Simulation summary

[r²SCAN] Na8GaAl4HSi6BO26F [P1]: energy of the self-trapped hole level above the valence band maximum = 3.41 eV, self-trapping energy for holes = 1.71 eV
[r2SCAN+rVV10] LiN3O4·2H2O [C2/c]: energy of the self-trapped hole level above the valence band maximum = 2.57 eV, self-trapping energy for holes = 1.32 eV